Calculated properties

formula & space group & case & theory & remark & isotropic part of the ²⁹Si hyperfine tensor [MHz] & ²⁹Si anisotropic hyperfine parameter b (with A∥ = a + 2b) [MHz] \\
\hline
zincblende silicon carbide & - & phosphorus–vacancy defect pair (P$_\text{Si}$–V$_\text{Si}$), 3C polytype, charge -1, spin 1, about Cs symmetry, nucleus: Si with 4 C at 1.82 to 1.92 Å, 1.82 Å from the atom with the most spin, mean of 2 alike & r²SCAN on HSE06 geometries & the isotropic part lacks core polarization & 11.9 & -0.43 \\
zincblende gallium arsenide & - & silicon–hydrogen defect pair (Si$_\text{Ga}$–H$_\text{i}$), charge +1, spin 1/2, about C3v symmetry, nucleus: Si with 1 H at 1.54 Å and 3 As at 2.36 Å, part of the defect, 3.4 Å from the atom with the most spin & PBEsol on HSE06 geometries & this charge is never the stable one; the isotropic part lacks core polarization & -224 & -23.9 \\
sinoite (disilicon dinitride oxide) & - & boron–phosphorus defect pair (B$_\text{Si}$–P$_\text{Si}$), charge +1, spin 1/2, about C1 symmetry, nucleus: Si with 1 O at 1.61 Å and 3 N at 1.70 to 1.82 Å, 1.82 Å from the atom with the most spin & r²SCAN on HSE06 geometries & not fully relaxed; the isotropic part lacks core polarization & 23.4 & 0.46 \\
beta-silicon nitride & P6$_{3}$/m, #176 & magnesium–phosphorus defect pair (Mg$_\text{Si}$–P$_\text{Si}$), charge +1, spin 1, about C1 symmetry, nucleus: Si with 4 N at 1.72 to 1.74 Å, 1.74 Å from the atom with the most spin & r²SCAN on HSE06 geometries & the isotropic part lacks core polarization & 14.8 & -0.15 \\
zincblende Si$_{0.5}$Ge$_{0.5}$ & - & interstitial vanadium atom, an ordered alloy, charge 0, spin 1/2, about C3v symmetry, nucleus: Si with 4 Ge at 2.38 to 2.42 Å and 1 V at 2.53 Å, 2.53 Å from the atom with the most spin & HSE06 hybrid DFT & the ground state is unsure; the isotropic part lacks core polarization & 41.1 & 0.29 \\
α-quartz silica & P3$_{2}$21, #154 & aluminum–lithium defect pair (Al$_\text{Si}$–Li$_\text{i}$), charge +1, spin 1/2, about C1 symmetry, nucleus: Si with 4 O at 1.60 to 1.64 Å, 3.85 Å from the atom with the most spin & r²SCAN on HSE06 geometries & HSE06, which gave the structure, may spread the hole too far; the isotropic part lacks core polarization & 6.92 & -0.43 \\
HfO2 & Pca21 & Mg on Hf's site next to Si on Hf's site, charge -3, spin 1/2, about C1 symmetry, nucleus: Si with 3 O at 1.67 to 1.70 Å, part of the defect and with the most spin & PBEsol on HSE06 geometries & the electron may be partly the host's own; the isotropic part lacks core polarization & -1496 & -53.9 \\
zircon-type hafnium silicate & - & copper on the hafnium site, charge 0, spin 3/2, about Cs symmetry, nucleus: Si with 4 O at 1.57 to 1.67 Å, 3.49 Å from the atom with the most spin & PBEsol on HSE06 geometries & a lower, rearranged state exists; the ground state is unsure; the isotropic part lacks core polarization & 8.14 & -0.16 \\
c-silicon & - & gold–indium defect pair (Au$_\text{Si}$–In$_\text{Si}$), charge -1, spin 1/2, about Cs symmetry, nucleus: Si with 4 Si at 2.32 to 2.36 Å, 4.7 Å from the atom with the most spin, mean of 2 alike & DD-PBE0 on HSE06 geometries & the isotropic part lacks core polarization & -12.9 & -2.48 \\
alpha-aluminum oxide & - & carbon–silicon defect pair (C$_\text{O}$–Si$_\text{Al}$), charge +1, spin 1, about C1 symmetry, nucleus: Si with 5 O at 1.78 to 1.92 Å and 1 C at 1.83 Å, part of the defect, 1.83 Å from the atom with the most spin & PBEsol on HSE06 geometries & the isotropic part lacks core polarization & 33.3 & -0.57 \\
monoclinic zirconium dioxide & - & germanium–silicon defect pair (Ge$_\text{Zr}$–Si$_\text{Zr}$), charge -1, spin 1/2, about C1 symmetry, nucleus: Si with 4 O at 1.65 to 1.71 Å, part of the defect, 3.95 Å from the atom with the most spin & r²SCAN on HSE06 geometries & this charge is never the stable one; the isotropic part lacks core polarization & -3.06 & 0.23 \\
ordered Hf$_{0.5}$Zr$_{0.5}$O$_{2}$ & Pc, #7 & nitrogen–silicon defect pair (N$_\text{O}$–Si$_\text{Hf}$), polar orthorhombic phase, Hf and Zr in alternate (001) planes, charge +2, spin 1/2, on the O site with 2 Hf and 2 Zr at a mean 2.19 Å, about C1 symmetry, nucleus: Si with 3 O at 1.64 to 1.66 Å and 1 N at 1.81 Å, part of the defect, 1.81 Å from the atom with the most spin & PBEsol on HSE06 geometries & the isotropic part lacks core polarization & 22.0 & 0.65 \\